At the PBE+U level, tetragonal KNa$_{2}$NiF$_{5}$ (P4/mbm, tetragonal) shows a largest spin moment on one atom of 1.780 μB.
At the DFT-LDA level, cubic CaHgBi (F$\bar{4}$3m, cubic) (in the CaAuBi lattice) shows a density of states within about 0.2 eV of the Fermi level of 0.594 states/eV per atom and a mean Fermi velocity of 5.620 10⁵ m/s.